gas-phase ligand-exchange reaction RhCl3 + GeH4 → RhHCl2 + GeH3Cl by PW6B95-D3(BJ)//ωB97X-D3(BJ) (remark: not checked against measurements; a ground state's spin is unsure) → enthalpy of reaction at 298 K -82.8 kJ mol⁻¹